{"compound": "slab of hexagonal wurtzite AlN(0001) in contact on both sides with the (0001) surface of short-circuited ruthenium electrodes", "system": "8 cation planes thick, hcp Ru strained to fit the film, abrupt single-domain model, with 1/3 N added for each outermost cation at its top interface, at the top electrode", "method": "TASK on r²SCAN+rVV10 geometries", "remark": "the same calculation in r2SCAN+rVV10 missed its lab check; includes any change in the interface's bonding", "change in the electron barrier on polarization switching (pointing away from the electrode minus toward it) [eV]": -0.48}